Simulation summary

crystal, case, functional, remark, result
(101) face of low cristobalite (SiO2) bearing 4.9 F atoms per nm², "etch step (*O)3SiF + CF2(g) → (*O)2SiF-CF2-*O (CF2 inserting into the Si-O back bond), 1.63 nm² cell", transition-state theory on HSE06-D3(BJ)//r²SCAN+rVV10 with a ωB97M-V cluster correction, r2SCAN+rVV10 missed its lab check on barriers, "log10 of the reaction rate per free site in s⁻¹ from the gas phase at 1 Torr and 25 °C -10.5; log10 of the reaction rate per free site in s⁻¹ from the gas phase at 1 Torr and 250 °C -5.6; log10 of the reaction rate per free site in s⁻¹ from the gas phase at 1 Torr and 600 °C -2.8; log10 of the forward rate constant (s⁻¹) at 25 °C, starting from the adsorbed reactant -3.2; log10 of the forward rate constant (s⁻¹) at 250 °C, starting from the adsorbed reactant 2.6"
the gas-phase dissociative ionization e⁻ + ZrCl2(NH2)2 → ZrCl(NH2)2⁺ + Cl + 2 e⁻, -, r²SCAN-D4//ωB97X-D3(BJ), not checked against measurements, "E_th (thermochemical, 0 K) 11.50 eV"
gas-phase dipolar dissociation e⁻ + Si5H12 → Si(SiH3)3⁻ + SiH3⁺ + e⁻, -, ωB97M-V//ωB97X-D3(BJ), not checked against measurements, "E_th (thermochemical, 0 K) 8.59 eV"
"Si(111), with one F on each top Si atom", "etch step (*Si)3SiF + H(g) → (*Si)2SiHF + *Si• (H• breaking the Si-Si back bond), 1.15 nm² cell", r²SCAN+rVV10, this method missed its lab check on barriers; its electronic state is in doubt; semilocal DFT tends to lower or remove radicals' barriers; the saddle may be that of another motion, "E_a,rev 0.93 eV"
bare (111)-oriented aluminum surface, "C atom (in C2H6N; bonded to 3 H and N; one of 2 alike) of the adsorbed product of the step SiMe3(NMe2) → SiMe3* + NMe2*, coverage 0.91 per nm²", r²SCAN+rVV10, the product may have lower forms, minimum C–H bond length 1.09 Å; max. C-H bond distance 1.10 Å; interatomic distance between bonded C and N atoms 1.45 Å; height above the topmost non-hydrogen atom of the adsorbate-free surface 3.1 Å
the transition state of the gas-phase ligand exchange Ir(hfac)(CO)2 + AlH3 → IrH(CO)2 + AlH2(hfac), "singlet path, step 1 of 2; hfac: hexafluoroacetylacetonate", ωB97X-D3(BJ), -, Al–O separation for the bond created by the reaction 2.51 Å; MBO of the Al–O bond that forms in the reaction 0.11
gas-phase reaction SiCl2I2 → SiCl2 + I2, -, r²SCAN-D4//PBE0-D3(BJ), not checked against measurements, enthalpy of reaction at 298 K 295.7 kJ mol⁻¹
bare Ru(0001), "reaction Ru(PhEt)(Et-chd) → Ru(PhEt)* + Et-chd* (Ru(PhEt)(Et-chd) = (1-ethyl-1,4-cyclohexadiene)(ethylbenzene)ruthenium) at a full inhibitor layer of acetic acid (bound by AcOH → C2H3O2* + ½ H2; 7.6 per nm²), 1.57 nm² cell, gas at 10 Pa", transition-state theory on optB88-vdW//r²SCAN+rVV10, "not checked against measurements; a structure isn't fully relaxed; a surface atom is drawn up, over an unknown barrier; from a constrained structure, not a true saddle; its electronic state is in doubt; with estimated vibrations", decadic logarithm of the rate coefficient in s⁻¹ for reaction out of the adsorbed state at 250 °C -42.7
reaction of adsorbed Si3H8 with adsorbed Cl to give adsorbed SiH3SiH2SiH2 and HCl on the Si-terminated hexagonal MoSi2(10-11) surface, -, harmonic transition-state theory on RPBE//rev-vdW-DF2, "a lower path, on which other bonds change too, may exist", "common logarithm of the rate constant of the forward reaction in s⁻¹ per site, at 200 °C and unit coverages -5.2; common logarithm of the rate constant of the forward reaction in s⁻¹ per site, at 300 °C and unit coverages -2.2; common logarithm of the rate constant of the forward reaction in s⁻¹ per site, at 400 °C and unit coverages 0.0"
low-density a-InGaZnO4 (ρ = 5.24 g/cm³), "Ga atom (neighbours O at 1.83, 1.86 and 1.96 Å; H at 1.55 Å; nearest metal Ga at 3.06 Å; 1.55 Å from the defect) at an O vacancy holding one H (charge -1; as H on metal; the missing O was bonded to 2 Ga and 1 Zn; nearest metals Ga at 2.0 Å, Ga at 2.2 Å, In at 2.6 Å, Zn at 2.6 Å and Ga at 3.3 Å)", LAK on r²SCAN geometries, "such values missed their lab check; a learned potential made the glass; it may ionize in a larger cell; metals trap two of the electrons, and in HSE06 such forms are almost never as stable as charge +1", ⁷¹Ga quadrupole coupling constant (C_Q) -25.6 MHz; η_Q 0.75
bare (110)-oriented molybdenum surface, "C atom (bonded to H, 2 C and Mo, and to Mo of the surface; C-C 1.43 to 1.48 Å, C-Mo 2.24 Å, C-surface Mo 2.32 Å) of intact adsorbed Mo(C6H6)2, coverage 0.89 per nm²", r²SCAN+rVV10, "partly dissociated, with a bond stretched by over 18%; at best metastable, as a reacted form is lower", interatomic distance between bonded C and H atoms 1.16 Å; height above the topmost non-hydrogen atom of the adsorbate-free surface 2.3 Å
"magnesium- and titanium-codoped wurtzite Al0.67Sc0.33N, with 2.08% and 2.08% of cation sites occupied, respectively", "stress-free, one quasi-random Al30Sc16TiMgN48 cell, uniform polarization reversal through the layered hexagonal structure", r²SCAN, not checked against measurements, "ferroelectric switching energy barrier 76.9 meV per formula unit; energy of the polarization-reversed state with respect to the starting state, for a fixed dopant arrangement 5.9 meV per formula unit; spontaneous polarization P_s (half the switched charge along c) 109.4 μC cm⁻²"
an extra K atom in amorphous GeO2, "charge +1, mean over cells", PBEsol on r²SCAN geometries, not checked against measurements; a learned potential made the glass, E_m for migration 10 Å away from the lowest-energy site 0.49 eV
adsorbed P atom on the Rh(110) surface, "1.6 P atoms/nm², most stable site", RPBE on rescaled rev-vdW-DF2 geometries, the same calculation in rev-vdW-DF2 missed its lab check on pure metals, "P chemisorption energy (gas ref. PH3 − 3/2 H2, exothermic negative) -2.18 eV"
the gas-phase reaction AlH2(hfac) → Al(hfac) + H2, hfac: hexafluoroacetylacetonate, CCSD(T)//PBE0-D3(BJ), not checked against measurements, enthalpy of reaction at 298 K 132.0 kJ mol⁻¹
amorphous Ga-Zn oxide (Ga:Zn = 5:1), "Ga atom (bonded to 4 O at 1.81 to 1.85 Å), defect-free, quenched sample 1", HSE06 on r²SCAN geometries, such values missed their lab check; a learned potential made the glass, ⁷¹Ga quadrupole coupling constant (C_Q) -10.0 MHz